DFT results

crystal & space group & case & theory & γ_surf [J m-2] \\
\hline
CeNiGa2 & Cmmm & (131) surface, ending in Ni over Ga & r2SCAN & 1.19 \\
cerium thulium sulfide (Ce4Tm11S22) & C2/m, No. 12 & (001) slab, top layer S, then S & r2SCAN & 0.82 \\
Zr4ON & I41md & (100) surface, ending in Zr over Zr2ON & r2SCAN & 2.12 \\
lanthanum palladium silicide (La3Pd4Si4) & Immm, No. 71 & (010) slab, top layer La3Pd4Si4, then La3Pd4Si4 & r2SCAN & 1.34 \\